First-principles data

With HSE06 on r2SCAN geometries, we obtain for an O atom (bonded to 3 In; 2.70 Å from the defect) at an O vacancy holding one H (charge +1; as H on metal; the missing O was bonded to 4 In; nearest metals In at 2.2 Å, In at 2.3 Å, In at 2.3 Å, In at 2.6 Å and In at 3.9 Å) in am-In₂O₃ (remark: such values missed their lab check; a learned potential made the glass) a ¹⁷O quadrupole coupling C_Q (eQV_zz/h) of 3.85 MHz.

With DFT-r2SCAN, we obtain for a native oxygen interstitial (Oᵢ) in hexagonal La₂O₃ (net spin moment: 0 μB for charge 0, 1 μB for charge -1, metastable defect configuration for charge 0) (remark: one charge is never the lowest (negative U); this method missed its lab check) an acceptor ionization energy (-/0) of 1.24 eV and a transition level ε(-/0) measured down from the CBM of 2.98 eV.

With DD-RSH-CAM, we obtain for an arsenic dopant on an aluminum site (As_Al) in ordered Ga₀.₂₅Al₀.₇₅P (P4̄3m) (ordered phase of the alloy) a highest stable defect charge state of 2 e and a lowest stable charge state q of 0.00 e.

With DFT-r2SCAN, we obtain for Mg/Zr co-substituted wurtzite-type AlN with cation fractions x_Mg = 12.5% and x_Zr = 12.5% and the dopants fully segregated to every second cation plane normal to [0001] (homogeneous ferroelectric switching via the layered hexagonal (h-BN-like) state, Al₃₆Mg₆Zr₆N₄₈ supercell, zero external stress) (remark: not checked against measurements) a polarization switching barrier of 162.8 meV per formula unit, an energy of the polarization-reversed state with respect to the starting state, for a fixed dopant arrangement of 0.0 meV per formula unit and a P_s along c (ΔP/2) of 122.7 μC cm⁻².

With CCSD(T)//ωB97X-D3(BJ), we obtain for the gas-phase dissociation Sb(OEt)3 → Sb(OEt)2 + OEt (remark: not checked against measurements; a structure keeps a stray imaginary mode) a bond dissociation energy (BDE) at 0 K of 3.40 eV.

Calculations on the reaction HfCpCl3* → HfCpCl2* + Cl* on Si-terminated HfSi(210) (axes b < c < a) with harmonic transition-state theory on RPBE//rev-vdW-DF2 yield a log10 k_fwd (s⁻¹) at 200 °C of 7.2, a log10 k_fwd (s⁻¹) at 300 °C of 8.2, a log10 k_fwd (s⁻¹) at 400 °C of 8.8, a log10(k_rev/s⁻¹) at 300 °C, per site at unit coverages of 1.7 and a base-10 logarithm of the reactive sticking coefficient at 300 °C of -7.4.

With DD-r2SCAN, we obtain for Ir on Ga's site in wurtzite GaN (P63mc) (in its lowest form at each charge) (remark: not checked against measurements) a lowest eigenvalue of the elastic dipole tensor in charge state +1, with the Fermi level at the VBM (positive for lattice expansion) of -0.3 eV, a P_2 (principal elastic dipole components ordered P_1 ≤ P_2 ≤ P_3, positive = expansive), q = +1, E_F = E_VBM of 4.9 eV and a largest eigenvalue of the defect force-dipole tensor at charge +1, with the Fermi level at the valence band edge (positive when the defect expands the lattice) of 11.6 eV.

With transition-state theory on r2SCAN+rVV10, we obtain for the etch step (*O)3SiF + HF(g) → (*O)2SiF2 + *OH (HF breaking the Si-O back bond, with a neighbouring group of the surface as the proton's relay) on α-cristobalite SiO2(101) with 4.9 NH2 per nm² (1.63 nm² cell) (remark: this method missed its lab check on barriers; the surface is metastable, as it has a lower form) a log10(r/s⁻¹) for barrier crossing per vacant site from the gas at 1 Torr and 250 °C of -1.9, a log10(r/s⁻¹) for barrier crossing per vacant site from the gas at 1 Torr and 600 °C of -0.3, a log10 k (k in s⁻¹, reaction from the adsorbed state, 25 °C) of -5.6, a log10 k (k in s⁻¹, reaction from the adsorbed state, 250 °C) of 2.0 and a log10 k (k in s⁻¹, reaction from the adsorbed state, 600 °C) of 6.1.

With DFT-r2SCAN, we obtain for the recoil ejection of SiBr3 from the surface of Br-modified Si(100) (13.5 Br atoms/nm² added to the clean p(2×2) buckled-dimer surface) (entire SiBr₃ fragment knocked perpendicularly away from the surface, initially held by 1 Si–Si bond with its Si atom 2.04 Å lower than the highest atom, lateral cell area 1.18 nm², 0 K) a length of its Si-Si bond to the surface (before the kick) of 2.40 Å, a pre-kick mean Si-Br bond length in the group of 2.21 Å and a total Bader charge of the group before recoil of -0.02 e.

Calculations on the reaction N₂H₄* → NH₂NH* + H* on Ru(0001) precovered with 1.3 hfac per nm² (1.59 nm² cell, hfac: hexafluoroacetylacetonate) with optB88-vdW//rev-vdW-DF2 (remark: not checked against measurements) yield an energy of reaction with all species adsorbed separately of -0.35 eV.

With harmonic transition-state theory on optB88-vdW//rev-vdW-DF2, we obtain for the reaction Si₂Cl₆* → 2 SiCl₃* on Si-terminated NbSi₂(101̄2) precovered with 5.2 Br per nm² (slab cell with a surface area of 1.53 nm²) (remark: the same calculation in rev-vdW-DF2 missed its lab check on clean surfaces' barriers; the surface itself rearranges; the barrier may be too low, as DFT didn't follow the whole path; may be too fast, as any rise to the separated fragments isn't counted) a log10 k_fwd (s⁻¹) at 200 °C of -3.8, a log10 k_fwd (s⁻¹) at 300 °C of -1.0 and a log10 k_fwd (s⁻¹) at 400 °C of 1.1.

Calculations on a defect pair of a tungsten dopant on a hafnium site and a lanthanum dopant on a hafnium site (W_Hf–La_Hf) in ordered Hf₀.₅Zr₀.₅O₂ (Pc) (polar orthorhombic phase, Hf and Zr in alternate (001) planes, charge -1, spin 1, about C1 symmetry, nucleus: W with 7 O at 2.02 to 2.19 Å, part of the defect and with the most spin) with DD-PBE0 on HSE06 geometries yield a Voronoi spin population of the atom of 1.497 electrons.